First-principles data

formula  symmetry  case  theory  remark  result
Ge(110), with one H on each top Ge atom  -  etch step Cl2(g) → Cl (on a further Ge) + Cl (on the site's own Ge and its neighbour Ge), with the surface's Ge-Ge and Ge-Ge (the named bond) parted (the first reaction of Cl2 near the Ge-Ge chain bond of (*Ge)(*GeH)2GeCl), 1.36 nm² cell  r2SCAN+rVV10  not checked against measurements  initial-state adsorption energy E_ad (negative for binding) -0.28 eV; reaction energy from separated reactants to product -0.74 eV
IGZO  No. 160  Ce_In defect, orientationally averaged, ordered configuration, 1×10²⁰ cm⁻³ defects in the +1 charge state, without scattering by free carriers  HSE06 (partly with r2SCAN force constants) + T-matrix and Boltzmann transport  the same calculation in r2SCAN missed its lab check on dopants that give free carriers; the defect's scattering is probably a little low; the real, disordered material conducts heat much less well  LTC at 300 K with a 20 nm boundary MFP 5.44 W m-1 K-1; LTC at 300 K with a 100 nm boundary MFP 9.60 W m-1 K-1; LTC at 300 K with a 1000 nm boundary MFP 16.1 W m-1 K-1
corundum (aluminium oxide)  -  Y_Al-Vac_O pair, charge +2, atom: Al with 5 O at 1.76 to 1.93 Å, 2.2 Å from the defect  r2SCAN ΔSCF  such values missed their lab check, which had only other elements  Al 2p core-level binding energy shift from the defect-free crystal 0.85 eV; initial-state contribution to the Al 2p core-level shift relative to the perfect crystal 0.91 eV; final-state relaxation contribution to the Al 2p BE shift from the perfect-lattice value -0.06 eV
gaseous Ni(PF3)2  -  name: bis(trifluorophosphine)nickel  G0W0@ωB97X-D3(BJ)//ωB97X-D3(BJ)  not checked against measurements  vertical ionization energy from occupied level 7 (counted from the HOMO, degenerate levels as one) 15.8 eV; vertical ionization energy from occupied level 8 (counted from the HOMO, degenerate levels as one) 16.2 eV; vertical ionization energy from occupied level 9 (counted from the HOMO, degenerate levels as one) 17.4 eV; vertical ionization energy from occupied level 10 (counted from the HOMO, degenerate levels as one) 18.6 eV; vertical ionization energy from occupied level 11 (counted from the HOMO, degenerate levels as one) 19.4 eV; vertical ionization energy from occupied level 12 (counted from the HOMO, degenerate levels as one) 22.5 eV
fluorinated hexagonal La2O3(0001), with 15.0 F per nm²  -  band of the La-F stretch of F bonded to three La (mixed with the symmetric La-F stretch of F bonded to two La; antisymmetric La-F stretch of F bonded to three La; one mode per cell), 1.2 nm² per periodic cell  r2SCAN+rVV10  one of several forms of this termination; less sure, as it couples to atoms that were held  share of the assigned vibration in the band 30 %
interstitial H in amorphous In-Zn oxide (In:Zn = 1:1)  -  mean over sites  HSE06 (relaxed in HSE06) + transition-state theory with r2SCAN prefactors  a learned potential made the glass; not checked against measurements; leaves out hops that are too fast for the theory, which lowers the mean  log₁₀ Γ (Γ in s⁻¹), minimum-barrier O-to-O proton hop, charge +1, T = 400 °C 8.1
amorphous In-Ga oxide (In:Ga = 1:2)  -  Ga atom (bonded to 4 O; 2.79 Å from the defect) at an O vacancy holding one H (charge +1; as H on metal; the missing O was bonded to 3 Ga; nearest metals Ga at 1.6 Å, Ga at 2.8 Å, Ga at 2.9 Å, In at 3.1 Å and Ga at 3.5 Å)  r²SCAN  not checked against measurements; a learned potential made the glass; without the cell's charged background, about 0.2 eV higher per unit of positive charge; with the core hole its sign may differ  initial-state chemical shift of the Ga 1s binding energy from its mean in the defect-free film -0.07 eV; Ga 1s binding energy shift in the initial-state approximation, relative to the same atom without the defect -0.08 eV
β-trisilicon tetranitride  -  Hf_Si-O_i pair, charge -1, spin 1/2, about C1 symmetry, nucleus: N with 2 Si at 1.70 to 1.78 Å and 1 Hf at 2.08 Å, 2.06 Å from the atom with the most spin  DD-PBE0 on HSE06 geometries  this charge is never the stable one  isotropic part of the nitrogen-14 hyperfine tensor 14.5 MHz; axial part b of the ¹⁴N hyperfine interaction (A∥ = a_iso + 2b) 25.7 MHz; C_Q(¹⁴N) 1.88 MHz; spin-up minus spin-down electron count in the atom's Voronoi cell 0.467 electrons
amorphous In-Ga-Zn oxide (In:Ga:Zn = 1:4:1)  -  12 O atoms (those within 4 Å of the defect) at interstitial H (charge -1; as H on metal; nearest metals Ga at 1.6 Å, Ga at 1.6 Å, Ga at 2.5 Å, Ga at 3.1 Å and Ga at 3.3 Å)  r²SCAN  not checked against measurements; a learned potential made the glass; usually not the lowest form at this charge; includes a lasting rearrangement of the glass; without the cell's charged background, about 0.2 eV higher per unit of positive charge  average initial-state O 1s core-level binding energy shift relative to the same atoms in the defect-free structure -0.01 eV
amorphous In-Zn oxide (In:Zn = 5:1)  -  H atom (neighbours In at 1.78 Å (which has 5 O), In at 2.27 Å (5 O); nearest O at 2.46 and 2.52 Å) at interstitial H (charge -1; as H on metal; nearest metals In at 1.8 Å, In at 2.3 Å, In at 2.5 Å, In at 3.1 Å and In at 3.1 Å)  LAK on r2SCAN geometries  such values missed their lab check, which had only other elements; a learned potential made the glass; usually not the lowest form at this charge; includes a lasting rearrangement of the glass  ²H C_Q 0.054 MHz; asymmetry η_Q of the quadrupole coupling tensor 0.31
prereaction complex for gas-phase formation of Rh(PH2)F5 and HF from RhF6 and PH3 by protonolysis  -  spin quartet  PBE0-D3(BJ)//ωB97X-D3(BJ)  not checked against measurements  ΔH(298 K) relative to separated reactants -135.7 kJ/mol
SiGe (F-43m) with V on 6.25% of the Si sites (1.5×10²¹ cm⁻³)  -  ordered alloy, periodic array of neutral dopants, at the undoped r2SCAN lattice, no spin-orbit coupling  r²SCAN  the same calculation in HSE06 missed its lab check  calculated hole-induced band gap change in the pristine host (jellium model, equal carrier density) 0.032 eV; optical mass of the pristine host at the same hole density with compensating jellium 0.349 mₑ; unscreened plasma energy of the pristine host with as many holes and a uniform compensating background charge 2.41 eV
Co(0001) (clean surface)  -  O atom (in ClMoO2; bonded to Mo, and to 2 Co of the surface) of the adsorbed product of the step MoO2Cl2 → MoO2Cl* + Cl*, surface coverage 1.19 nm⁻²  PBEsol ΔSCF on r2SCAN+rVV10 geometries  its lab check passed, but had no case like this; the product may have lower forms  E_B(O 1s) (E_F = 0, calibrated to one experimental line) 530.64 eV
Si at the coincidence interface of Ru(0001) with two sheets of graphene  -  one solute atom per 0.82 nm², matched at 13:16 surface cells, rotated by 13.9°, graphene strained by -1% and -1%  rev-vdW-DF2  the same calculation in r2SCAN missed its lab check; an idealized interface, with no sites tried inside the graphene  segregation-induced change in the ideal work of separation per solute atom left on the graphene side (Rice-Wang, negative = embrittling) 5.41 eV
the gas-phase reaction NH3 + SiCl(OSiH3)3 → HCl + Si(NH2)(OSiH3)3  -  second reactant: a molecular model of a chloride; surface modeled: silica  transition-state theory with Eckart tunneling on CCSD(T)//ωB97X-D3(BJ)  not checked against measurements  log₁₀[k_∞(100 °C)/(cm³ molec⁻¹ s⁻¹)] -21.4; log₁₀[k_∞(200 °C)/(cm³ molec⁻¹ s⁻¹)] -19.9; log₁₀[k_∞(300 °C)/(cm³ molec⁻¹ s⁻¹)] -18.9; log₁₀[k_∞(400 °C)/(cm³ molec⁻¹ s⁻¹)] -18.1
HfO2 (polar orthorhombic Pca2₁) doped with Mg on 6.25% of the cation sublattice and charge-balanced by vacancies on 3.12% of O sites  -  (001) film, -2% biaxial strain, one Hf30Mg2O62 SQS  r2SCAN+rVV10  -  cell volume per cation 32.16 Å3; average polar anion displacement relative to the fluorite structure 0.254 Å; in-plane film stress, averaged over the two in-plane directions (tensile > 0) -9.7 GPa